First-principles data

4H-SiC (P6₃mc), Mo at the Si position (Mo_Si), 4H polytype, charge 0, spin 1, on the quasi-cubic site of Si, about C3v symmetry, nucleus: C with 4 Si at 1.88 to 1.89 Å, 4.35 Å from the atom with the most spin, mean of 6 alike | r2SCAN on HSE06 geometries (remark: in a test radical the isotropic part was over 25% off the all-electron value) | isotropic HFCC for ¹³C 1.72 MHz | dipolar ¹³C hyperfine coupling constant T (A∥ = a_iso + 2T) 0.32 MHz